{"formula": "C8H5FN4", "sg": "P-1", "case": "at 3 GPa", "xc": "vdW-DF3-opt2", "computed minimum direct energy gap [eV]": 2.420}
{"formula": "TiBaO3", "sg": "P3m1, No. 156", "measured": "TiBaO3 (tetragonal, P4mm): smallest direct gap = 3.05 eV (single crystal, 298 K, from k^2 extrapolation, optical absorption edge)", "xc": "PBEsol+U", "computed minimum direct energy gap [eV]": 2.315}